Simulation summary

r2SCAN+rVV10 with HSE06 band edges predicts that HgI2 (001) on hexagonal CdS (11-20) has a valence band discontinuity ΔEv (positive if higher in the film) of 0.247 eV and a conduction band discontinuity ΔEc (positive if higher in the film) of -0.176 eV.